Computed values

MoC (space group P-6m2), Cr on Mo's site / r2SCAN meta-GGA / partial charge on chromium from Bader analysis 1.17 e / μ(Cr) 0 Bohr magnetons / defect relaxation volume -3.7 Å3 / shortest Cr-C interatomic distance 2.15 Å / shortest Cr-Mo interatomic distance 2.79 Å